First-principles data

Task: estimate the r2SCAN+rVV10 result for a surface Si atom (bonded to 3 Si, and to N of the adsorbate; 0.2 Å below the adsorbate-free surface's top heavy atom) beside intact adsorbed SiMe3(NMe2) on bare Si(100), with buckled dimers (p(2×2)) (coverage 0.85 per nm²).
Answer: length of the shortest silicon–silicon bond 2.39 angstrom, longest Si-Si bond distance 2.44 angstrom and Si(surface)-N(adsorbate) bond distance 1.98 angstrom